When the (110) surface of Fe4CoPt2Ni (P4mm) (9.4 Å film) is calculated with r2SCAN, the computed energy band gap is 0.0 eV.
When AuRu2La5 (Fmmm) is calculated with WC, the D(E) averaged from about 0.4 eV below to about 0.4 eV above EF is 0.924 states/eV per atom.
We ran HSE06 on the (001) surface of CaCuP2 (Cmcm) (12.8 Å film) (remark: doubtful: the cells may differ in a second way, such as a distortion that only some of them made, so their differences needn't come from the stated change) and found that its vacuum work function is 4.1 eV.
We ran r2SCAN+rVV10 on a (100) slab of Co2Ir3Ru2 (C2/m) (4.3-Å-thick slab) and found that its vacuum work function is 4.7 eV.
When the (010) surface of MoRuAl4 (Cmmm) (16.9 Å film) is calculated with r2SCAN, the D(E) averaged from about 0.2 eV below to about 0.2 eV above EF is 0.599 states/eV per atom.
When a Ti atom occupying a Sc lattice site in Mn2Sc2CSi2 (I4/mmm) (substitution level 1/10) is calculated with PET-OMat-S (machine-learned potential), the substitution energy is 0.3 eV.
We ran HISS on a (110) slab of AlIrFeNb (F-43m) (6.4-Å-thick slab) and found that its vacuum work function is 4.8 eV.
When LaCuGa (P31m) is calculated with HSE06, the D(E) averaged from about 0.4 eV below to about 0.4 eV above EF is 0.487 states/eV per atom.
We ran PBEsol+DMFT on Pt6MoCr (P-6m2) and found that its maximum PM-phase persistent d-shell moment is 3.715 μB and its highest instantaneous on-site magnetic moment of the d electrons is 3.920 μB.
When Cr3K2CsTe6 (C2/m) is calculated with MACE-MPA-0 (machine-learned potential), the K0 is 31 GPa.
When beta-TaNO is calculated with PBEsol, the computed energy band gap is 1.9 eV. In experiments on it, the band gap is 2.5 eV.
We ran HSE06 on a neutral Ca interstitial in AlCa2O4 (I4/mmm) (35-atom host supercell, chemical potentials taken from the elemental phases) (remark: doubtful: it includes the strain energy of another functional's geometry) and found that its defect formation enthalpy ΔHf is -5.3 eV.